Computed values

With r²SCAN, we obtain for hexagonal trigermanium tetranitride [P6_3/m] (structure type β-Si3N4, tensile axis ∥ [0001], other σij = 0) a strain energy at 1% tensile strain of 1.5 meV/atom, a strain energy at 2.5% tensile strain of 9.0 meV/atom, a strain energy at 5% tensile strain of 34.4 meV/atom, a strain energy at 7.5% tensile strain of 73.0 meV/atom, a strain energy at 10% tensile strain of 122.1 meV/atom and a strain energy at 12.5% tensile strain of 179.2 meV/atom.